- TeO2 (P21/c), (010) surface: r2SCAN+rVV10 VBM depth below vacuum 6.21 eV
- Y2BeAl2O7 (P-421m), (201) surface: r2SCAN VBM depth below vacuum 6.12 eV
- Mo4MnCoNiB7N7S8Cl6(0001) surface (P-3): r2SCAN+rVV10 VBM depth below vacuum 5.88 eV
- CsPN2(010) surface (C2/c): r2SCAN VBM depth below vacuum 3.05 eV
- Si2N3H(0001) surface (P6_3/m): r2SCAN+rVV10 VBM depth below vacuum 5.69 eV
- Be4CaCN2(10-12) surface (P-3m1): r2SCAN VBM depth below vacuum 2.30 eV
- HgSiS2F6 (P-1), (110) surface: r2SCAN VBM depth below vacuum 7.26 eV
- ZnAg2I4(001) surface (I-4): r2SCAN VBM depth below vacuum 6.33 eV
- Mn2SiO4 (I-42d), (110) surface: r2SCAN+U VBM depth below vacuum 6.29 eV
- Zn2CdMgO4(102) surface (I-42m): r2SCAN VBM depth below vacuum 5.85 eV
- InZnSbTe(11-20) surface (R3m): r2SCAN+rVV10 VBM depth below vacuum 5.02 eV
- VInO4(110) surface (Pnc2): r2SCAN VBM depth below vacuum 7.04 eV
- ZnPdF6 (R-3), (01-12) surface: r2SCAN VBM depth below vacuum 9.49 eV
- Mg2AsN3(100) surface (Cmc2_1): r2SCAN VBM depth below vacuum 4.49 eV
- Ti2HfO6(10-1) surface (C2/m): r2SCAN VBM depth below vacuum 7.22 eV
- TcTe2O6 (P-421m), (101) surface: r2SCAN VBM depth below vacuum 5.45 eV